First-principles data

Crystal & System & Method & Isotropic HFCC for ¹³C [MHz] & b(¹³C) (where A∥ = a + 2b) [MHz] & ∫(ρ↑ − ρ↓) dV over the atom's Voronoi cell [electrons] \\
\hline
4H-SiC & O interstitial paired with Be substituting for Si, 4H polytype, charge -1, spin 1/2, on the quasi-cubic site of Si, about Cs symmetry, nucleus: C with 4 Si at 1.86 to 1.90 Å, 2.83 Å from the atom with the most spin, mean of 2 alike & PBEsol on HSE06 geometries & 16.6 & 3.11 & 0.030 \\